Calculations on Mo₃Sn [Pm-3n, no. 223] (on the lattice of Mo3Al) with TM yield a computed Eg of 0.00 eV.